HSE predicts that Mg2NiCd (space group Fm-3m) has a N(E) within ~0.2 eV of E_F of 0.305 states/eV per atom, an average band velocity magnitude at E_F of 11.15 10⁵ m/s, an isotropic shear modulus μ (Hill approximation) of 25.69 GPa, a Young's modulus (Voigt–Reuss–Hill average) of 68.50 GPa, a C11 of 80.49 GPa and a C12 of 62.56 GPa.
r²SCAN+D3(BJ)-ATM predicts that monoclinic benzene (C6H6) (-3% biaxial strain in the (001) plane) has an average electron effective mass of 1.50 m_e.
PBEsol+D3(BJ) gives C6F8O4 (space group P-1) (+1.5% uniaxial strain along [100]) (remark: doubtful) an average electron effective mass of 6.19 m_e.
r²SCAN gives UCo5Si3 (space group P4/mmm) a N(E) within ~0.2 eV of E_F of 0.645 states/eV per atom, a spin polarization around the Fermi energy of 47.85 % and a largest single-site spin moment (m_max) of 1.889 μB.
r²SCAN predicts that Na2AgPS4 (space group I-4) has a calculated minimum direct band gap of 2.112 eV.
r²SCAN predicts that TiAgAl3 (space group P3m1) (at 20 GPa) has a volume change of -14.12 %.
OFR2 gives Nb4CrOsB4 (space group P4/m) a N(E) within ~0.2 eV of E_F of 0.474 states/eV per atom.
HSE gives LaInS2 (space group R-3m) (+1.5% biaxial strain in the (0001) plane) a lattice constant a of 4.309 Å, a lattice parameter c of 22.04 Å, a ρ_calc of 4.469 g/cm^3, a nearest-neighbor distance averaged over all atoms of 3.006 Å, a smallest first-neighbour distance of sulfur of 2.910 Å and a maximum distance from S to its first-shell neighbors of 3.297 Å.
vdW-DF3-opt1 predicts that TeAsI (space group C2/m) (remark: without LO-TO splitting) has a highest Γ-point phonon frequency of 210 cm-1.
optPBE-vdW gives MoOBr4 (space group I4) a ΔH_f of -1.14 eV atom⁻¹.
GGA-PBEsol predicts that Mg3Al2O6 (space group R3m) (remark: without LO-TO splitting) has a highest Γ-point phonon frequency of 738 cm-1.
GGA-PBEsol gives Fe2CoPt (space group I4/mmm) a ρ_calc of 12.52 g/cm^3, a nearest-neighbor distance averaged over all atoms of 2.577 Å, a lattice constant a of 3.654 Å, a lattice parameter c of 7.268 Å and a Pt-site bond length averaged over the 12 nearest neighbours of 2.579 Å.
GGA-PBEsol gives ScMnGa (space group P4/nmm) a ΔH_f of -0.34 eV atom⁻¹.
MACE-MPA-0 (machine-learned potential) predicts that BaOsPtO6 (space group P-31c) has a bulk modulus of 93 GPa.
PET-OMAD-S (machine-learned potential) predicts that TlInSn2Bi2 (space group Cm) has a ΔH_f of 0.02 eV atom⁻¹.
mBJ gives KAgC2 (space group P42/mmc) a directionally averaged hole effective mass (harmonic mean) of 2.027 m_e.